Simulation summary

Crystal, Case, Functional, Remark, Metal off-centering along the armchair direction at s = 1.67 Å [angstrom], Metal off-centering along the armchair direction at s = 1.95 Å [angstrom], Metal off-centering along the armchair direction at s = 2.15 Å [angstrom]
"2D Ge2SSe (SnS prototype), top Ge+S, bottom Ge+Se", "single-domain polarization reversal in a frozen cell, reaction coordinate s = path length in all-atom coordinates", r²SCAN+rVV10, not checked against measurements, -0.42, -0.57, -0.65